Compound & Space group & System & Theory & Result \\
\hline
6H-Ba$_3$O$_9$SrTa$_2$ & - & +2.4% (0001) biaxial strain & DD-r2SCANH & calculated smallest direct gap 6.669 eV \\
Al$_2$LaLuO$_6$ & P4/mmm & - & HSE06 & calculated smallest direct gap 4.931 eV \\
In2TiF6 & C2/m & - & HSE06 & calculated smallest direct gap 2.213 eV; median energy of the optical transitions 5.762 eV \\
NbO$_{11}$PbTaV$_2$ & R3m & - & HSE06 & calculated smallest direct gap 3.856 eV \\